DFT results

We ran HSE on the (11-20) face of hexagonal ZnAuRh2Ba4 (space group P-6m2, No. 187) (thickness t = 11.3 Å) (remark: doubtful: it includes the strain energy of another functional's geometry) and found that its surface energy per unit area is 0.46 J m-2.

We ran HISS on a (010)-oriented film of Mg2BN2Br (~10 Å thick, outermost B replaced by Al) and found that its theoretical bandgap energy is 3.43 eV.

We ran GGA-PBEsol on a neutral H vacancy in NaHF2 (space group Pnnm) (32-atom cell, from the pure elements) and found that its E_f is 4.03 eV.

When Rb2AgCoCl6 (space group P-3m1) is calculated with WC, the average volume per atom is 26.5 Å³/atom.

When the (100) face of orthorhombic Zn4CdS2Se3 (space group Imm2, No. 44) (thickness t = 7.9 Å) is calculated with optPBE-vdW, the conduction band minimum below the vacuum level is 4.18 eV.

We ran EV93 on the (100) face of orthorhombic Ni5ZrB2 (space group Immm, No. 71) (thickness t = 8.4 Å) and found that its work function Φ is 3.84 eV.

When the point defect Ge_Sn in cubic Sn2Ir (space group Fm-3m, No. 225) (12.5% Ge-doped) is calculated with rSCAN, the mean density of states in a window of roughly ±0.4 eV centred on E_F is 0.424 states/eV per atom.

When the point defect In_Hg in monoclinic HgCu2SiSSe3 (space group Cm, No. 8) (12.5% In-doped) is calculated with r²SCAN, the a-axis lattice constant is 8.071 angstrom, the lattice constant b is 8.091 angstrom, the lattice parameter c is 6.650 angstrom, the average distance from the dopant site to its 4 nearest neighbors is 2.653 angstrom and the volume change per atom is 0.408 %.